{"compound": "TiTaC2", "space_group": "R-3m", "system": "V substituting for Ti, 1 in 7", "method": "PBE", "near-Fermi-level density of states (DOS, window half-width ≈ 0.4 eV) [states/eV per atom]": 0.316}
{"compound": "tetragonal C1 Si5", "space_group": "I4̄m2, no. 119", "method": "GFN1-xTB (tight binding)", "near-Fermi-level density of states (DOS, window half-width ≈ 0.4 eV) [states/eV per atom]": 0.085}
{"compound": "TiP-type ZrAs", "system": "V_As⁰ (site 2 of 2), simulation box of 32 atoms", "method": "r2SCAN", "near-Fermi-level density of states (DOS, window half-width ≈ 0.4 eV) [states/eV per atom]": 0.404}
{"compound": "Si5CGe4", "space_group": "R3m", "system": "Al substituting for Si (site 2 of 5), 1 in 15", "method": "PBEsol", "near-Fermi-level density of states (DOS, window half-width ≈ 0.4 eV) [states/eV per atom]": 0.133}
{"compound": "TiTaVMoSi8", "space_group": "Pmm2", "method": "PBEsol", "near-Fermi-level density of states (DOS, window half-width ≈ 0.4 eV) [states/eV per atom]": 0.482}
{"compound": "Hf1 S2 Se2 Ti1", "system": "In_Hf in a sheet, 25% In doping", "method": "WC", "near-Fermi-level density of states (DOS, window half-width ≈ 0.4 eV) [states/eV per atom]": 0.172}
{"compound": "trigonal Mo1 N4 Ta1 W2", "space_group": "P3̄m1, no. 164", "method": "r2SCAN+rVV10", "near-Fermi-level density of states (DOS, window half-width ≈ 0.4 eV) [states/eV per atom]": 0.408}
{"compound": "monoclinic Ni2 Pd1 Pt1 Si4", "space_group": "Pm, no. 6", "method": "PBE", "near-Fermi-level density of states (DOS, window half-width ≈ 0.4 eV) [states/eV per atom]": 0.304}
{"compound": "C49 TiSi2", "space_group": "Cmcm", "method": "LDA (VWN)", "near-Fermi-level density of states (DOS, window half-width ≈ 0.4 eV) [states/eV per atom]": 0.296}
{"compound": "cubic Ag2 Na1", "space_group": "Fd3̄m, no. 227", "method": "LAK", "near-Fermi-level density of states (DOS, window half-width ≈ 0.4 eV) [states/eV per atom]": 0.270}
{"compound": "trigonal C2 Ge1 Si3", "space_group": "P3m1, no. 156", "system": "As_Ge, sublattice concentration 1/4", "method": "PBE", "near-Fermi-level density of states (DOS, window half-width ≈ 0.4 eV) [states/eV per atom]": 0.243}
{"compound": "Cu2NF", "space_group": "P-4m2", "system": "neutral Cu vacancy, 32-atom cell", "method": "PBE", "near-Fermi-level density of states (DOS, window half-width ≈ 0.4 eV) [states/eV per atom]": 0.411}